First-principles data

Within DFT (r2SCAN), the boron interstitial (B(i)) in TiC [Fm-3m, No. 225] (energetically preferred site, B with 4 C and 4 Ti neighbors) is found to have a nearest B–C separation of 1.74 angstrom, a nearest B–Ti separation of 2.11 angstrom and a distance from B to the nearest ideal Ti lattice site of 1.88 angstrom.